DFT results

When the reaction (O)2HfCl2* + H2O → (O)2HfCl(OH)* + HCl (co-reactant's ligand exchange; following O-H* + HfCl4 → O-HfCl3* + HCl and then O-H* + O-HfCl3* → (O)2HfCl2* + HCl; the grafted Hf is bonded to two O and one OH of the surface) on amorphous SiO2 with 4.1 OH per nm² (1.45 nm² cell) is calculated with RPBE//r2SCAN+rVV10 (remark: r2SCAN+rVV10 missed its lab check on barriers; no saddle was found; one patch of a glass that a learned potential made), the activation barrier (from the adsorbed state) is 1.17 eV.
We ran HSE06-D3(BJ)//r2SCAN+rVV10 with a ωB97M-V cluster correction on the etch step (*Si)(*SiH)2SiF + HF(g) → (*Si)(*SiH)SiF2 + *SiH2 (HF breaking the Si-Si chain bond) on H-terminated Si(110) (one H per surface Si atom) (1.25 nm² cell) (remark: r2SCAN+rVV10 missed its lab check on barriers) and found that its activation barrier (from the adsorbed state) is 2.07 eV, its transition-state energy (relative to the separated reactants) is 1.80 eV and its reverse barrier is 2.23 eV.
We ran r2SCAN+rVV10 on the etch step *NH + HCl(g) → Cl (on 1 Ga) + *NH-H (HCl splitting its H-Cl bond) on GaN(10-10), with one NH2 on each top Ga and one H on each top N (0.99 nm² cell) (remark: not checked against measurements; a barrierless path may exist; a higher saddle may lie on the way; the saddle covers only a later part of the step) and found that its activation barrier (from the start of the path) is 0.38 eV, its transition-state energy (relative to the separated reactants) is 1.07 eV and its overall barrier (largest rise from any state to a later one) is 1.07 eV.
We ran r2SCAN+rVV10 on the reaction PCl3 → PCl2* + Cl* (opening one of the surface's Si-Ge bonds) on Si0.5Ge0.5(100)-(2×1), with one H on each dimer atom (1.22 nm² cell) (remark: this method missed its lab check on barriers; a lower path may exist; one random arrangement of the alloy) and found that its activation barrier (from the adsorbed state) is 1.31 eV and its transition-state energy (relative to the separated reactants) is 0.98 eV.